Computed values

gas-phase ion-pair formation e⁻ + Ga(SMe)3 → Ga(SMe)2⁺ + SMe⁻ + e⁻ / PBE0-D3(BJ)//ωB97X-D3(BJ) (remark: not checked against measurements) / Eth (thermochemical, 0 K): 8.30 eV
LiNbO3-type LiTaO3, F_O, using elemental reference phases for the atomic chemical potentials / rev-vdW-DF2 with HSE06 band edges (remark: not checked against measurements) / formation energy ΔEf with the Fermi level at the center of the bandgap: -1.29 eV / lowest-formation-energy charge state at midgap: 1 e